Simulation summary

As on N's site next to a vacancy of N in wurtzite GaN [P63mc] (net spin 0 μB at charge +1 and 1 μB at charge 0, in a metastable form at charge +1) was studied in r2SCAN + one-dimensional multiphonon theory with HSE06 coupling (remark: other routes probably dominate; such values missed their lab check badly, and real capture can be far faster), where its direct multiphonon hole capture cross-section at 300 K, charge state 0 equals 2.2e-21 cm².

Zn2SnO4 (P4122) with 3.12% of the O sites occupied by Cl (1.5×10²¹ cm⁻³) (periodic array of neutral dopants, site beside 3 Zn and 1 Sn, at the undoped r2SCAN lattice, site symmetry 1, no spin-orbit coupling) was studied in LAK on r2SCAN geometries (remark: not checked against measurements), where its number of conduction-band electrons per donor equals 1.

Within HSE06-D3(BJ)//r2SCAN+rVV10 with a ωB97M-V cluster correction, the etch step F2(g) → F (on a further Br) + F (on the site's neighbour Br), with the surface's Si-Br parted (the first reaction of F2 near the Si-Si back bond of (*Si)2SiBr2; once the site has reacted with 1 Br2) on dimerized Si(100)-(2×1) with one terminal Si-Br bond per dimer atom (1.18 nm² cell) (remark: not checked against measurements; includes the strain of a crowded layer; one ligand starts as a bridge to another atom) is found to have an E_ads of the reactant (negative if bound) of 0.33 eV and a reaction energy from separated reactants to product of -1.50 eV.

An O atom (bonded to 1 Si at 1.53 Å; 0.0 Å from the defect's centre; 5.4 Å into the amorphous SiO2 from the interface) at an O dangling bond (backed by one Si) (charge -1; 5.4 Å into the amorphous SiO2 from the interface) in a stack of SiO2 on Si(001) under 1.5% biaxial compression was studied in PBEsol ΔSCF on HSE06 geometries (remark: atoms' shifts narrowly missed their lab check; one small model of the interface), where its ΔBE(O 1s) vs. the interior mean of defect-free amorphous SiO2 equals -5.23 eV, its O 1s ΔBE (initial-state part, ref. mean BE inside a-SiO2 without the defect) equals -4.62 eV and its total minus initial-state O 1s BE shift, both measured from the mean line inside the amorphous SiO2 with the defect absent equals -0.61 eV.

Within LDA, w-ZnS:Cd with Cd at 33.3% of cation sites (stress-free, one quasi-random Zn32Cd16S48 cell) (remark: not checked against measurements) is found to have a cell parameter a of 3.847 Å and a unit-cell edge c of 6.306 Å.

Within HISS, a regular Si-O bond near the interface of nitrided SiO2 on Si0.75Ge0.25(110) strained to Si (0.0 Å into the amorphous SiO2 from interface 1, total charge 0, reaction: among the atoms of Si-O + H2, a step that breaks H-H and forms Si-H and O-H) (remark: one path at one site in one model; a more direct path may be much lower; not checked against measurements) is found to have an E_TS − E_IS of 1.91 eV and a reverse energy barrier of 0.70 eV.

A gain peak (mostly the symmetric stretch of H bonded to two B) in the infrared difference spectrum (after less before, reacting groups only, field normal to the surface, 20 cm-1 line width) of the step N-H* + B2H6 → N-B2H5* + H2 on β-Si3N4(0001) with 6.0 NH2 and 6.0 NH per nm² (1.5 nm² cell) was studied in r2SCAN+rVV10 (remark: such values missed their lab check in r2SCAN+rVV10; the product may have lower forms), where its wave number (harmonic) equals 2007 cm-1.

Within r2SCAN+rVV10, a top Hf atom (originally bonded to 4 O and 3 Cl) carrying 4 tfac (the surface has 4 Cl fewer; tfac = trifluoroacetylacetonate) on surface-chlorinated monoclinic HfO2(-111) (Cl coverage: 9.2 atoms/nm²) (1.31 nm² cell) (remark: crowded by its periodic images; includes the strain of a crowded layer) is found to have a q_Bader(Hf) of 2.81 e, a sum of the Bader charges of the ligands of -2.84 e, an outward displacement Δz of the hafnium atom of 5.82 Å and a remaining surface coordination of the Hf atom, ligands excluded of 0.